First-principles data

Sr2ZnPAs, (100) film, about 14 Å thick (on the ordered crystal's own axes), with Bi for the outermost P / DFT-PBEsol / density of electronic states g(E) within roughly 0.2 eV on either side of the Fermi level: 0.321 states/eV per atom
TaB (Cmcm), (100) surface, 4.9 Å film / DFT-PBEsol / density of electronic states g(E) within roughly 0.2 eV on either side of the Fermi level: 0.698 states/eV per atom
tantalum ruthenium germanide TaRu3Ge2 (P4/mmm) / WC / density of electronic states g(E) within roughly 0.2 eV on either side of the Fermi level: 0.572 states/eV per atom
Ni3Te2Se4 (C2/m) / DFT-PBEsol / density of electronic states g(E) within roughly 0.2 eV on either side of the Fermi level: 0.545 states/eV per atom
calcium titanium nitride CaTi2N3 (Immm) / DFT (LDA) / density of electronic states g(E) within roughly 0.2 eV on either side of the Fermi level: 0.374 states/eV per atom
intermetallic Sc2Pd3Sn2 (R3m) / DFT (r2SCAN) / density of electronic states g(E) within roughly 0.2 eV on either side of the Fermi level: 0.635 states/eV per atom
intermetallic Sc3HfCu2(1 1 0) surface (P4/mmm), 6.8 Å thin film / r²SCAN+SOC / density of electronic states g(E) within roughly 0.2 eV on either side of the Fermi level: 1.199 states/eV per atom
intermetallic Ta3Pd(1 0 0) surface (Cmmm), 3.4 Å thin film / hybrid DFT (HSE06) / density of electronic states g(E) within roughly 0.2 eV on either side of the Fermi level: 0.715 states/eV per atom
zirconium cobalt phosphide ZrCo2P2, (100) surface slab, around 7 Å in thickness, indices relative to the ordered structure's axes, outermost Co exchanged for Mn / hybrid DFT (HSE06) / density of electronic states g(E) within roughly 0.2 eV on either side of the Fermi level: 0.302 states/eV per atom / spin polarization ratio near the Fermi energy: -17.56 % / maximum spin magnetic moment on a single atom: 3.550 μ_B
intermetallic MgYbGa4(11-20) surface (P-6m2), 10.9 Å thin film / r²SCAN+SOC / density of electronic states g(E) within roughly 0.2 eV on either side of the Fermi level: 1.327 states/eV per atom
VWCr2 (Fm-3m), (110) surface, 6.2 Å film / DFT-PBEsol / density of electronic states g(E) within roughly 0.2 eV on either side of the Fermi level: 1.293 states/eV per atom
Ti3Co2Cu (P4/mmm), (110) surface, 4.2 Å film / DFT-PBEsol / density of electronic states g(E) within roughly 0.2 eV on either side of the Fermi level: 1.047 states/eV per atom / maximum spin magnetic moment on a single atom: 0.000 μ_B